With r²SCAN + Kubo-Greenwood on PBEsol geometries, we obtain for randomly placed Si vacancies in Co<sub>2</sub>Si in #62 (6.2 per 100 lattice sites, i.e. 19% of the Si sublattice, ferromagnetic initialization, static lattice, directionally averaged) (remark: may be somewhat high, as the method gives the perfect crystal a resistivity too; unreliable and perhaps mostly an artifact, as the method gives even the perfect crystal a sizable resistivity; the host has few or slow carriers, so it may be off severalfold; any ferromagnetism of this host is weak, and may not be real; not fully relaxed; this functional tends to overestimate metals' moments) a residual resistivity of one spin channel alone (spin parallel to the starting moments) of 140 μΩ cm and a residual resistivity of one spin channel alone (spin antiparallel to the starting moments) of 440 μΩ cm.